First-principles data

1. Na5Pd2Tl5 in C2/m, (201) surface: DFT (r2SCAN) work function Φ 2.5 eV
2. Sc$_{5}$AsSe$_{5}$(101) slab in C2/m, no. 12: DFT (r2SCAN) work function Φ 3.6 eV
3. Ti$_{2}$Pd$_{2}$Au(010) slab in Cmcm, no. 63: DFT (r2SCAN) work function Φ 4.4 eV
4. ZrNb$_{2}$H$_{6}$(013) slab in Immm, no. 71: r²SCAN+rVV10 work function Φ 4.2 eV
5. Ta$_{5}$Al$_{3}$C(11$\bar{2}$2) slab in P6$_{3}$/mcm, no. 193: DFT (r2SCAN) work function Φ 4.2 eV
6. HfVMo(121) slab in Imma, no. 74: DFT (r2SCAN) work function Φ 3.9 eV
7. LaPt2B in P6222, (11-22) surface: DFT (r2SCAN) work function Φ 3.5 eV
8. Ni7PdGe8 in P-1, (-111) surface, no spin: DFT (r2SCAN) work function Φ 4.6 eV
9. Sr2CaSn2N2 in P21/m, (101) surface: DFT (r2SCAN) work function Φ 2.5 eV
10. Tb$_{3}$Au$_{3}$Ga$_{8}$(123) slab in Immm, no. 71: DFT (r2SCAN) work function Φ 4.2 eV
11. Co2B in I4/mcm, (101) surface: DFT (r2SCAN) work function Φ 4.4 eV
12. Sr4Nb3O10 in Pbca, (001) surface: DFT (r2SCAN) work function Φ 2.2 eV
13. SmCuSb$_{2}$(201) slab in P4/nmm, no. 129: DFT (PBEsol) work function Φ 4.2 eV
14. CaHf$_{4}$Se$_{8}$(0001) slab in R$\bar{3}$m, no. 166: DFT (r2SCAN) work function Φ 2.7 eV
15. CrB-type YSi(111) slab in Cmcm, no. 63: DFT (r2SCAN) work function Φ 3.6 eV
16. HfNb3C4 in Cmmm, (201) surface: DFT (r2SCAN) work function Φ 3.5 eV